Computed values

According to LDA, zinc-blende GaN (F-43m) (P = 12 GPa) has a calculated min. direct gap of 2.288 eV. In the lab, GaN (zincblende, F-43m) at ambient pressure shows a band gap of 3.23 eV (direct, modulated photoreflectance).
At the GLLB-SC level, half-Heusler HfPdSn (F-43m) (at 1.5 GPa) shows a calculated min. direct gap of 1.363 eV.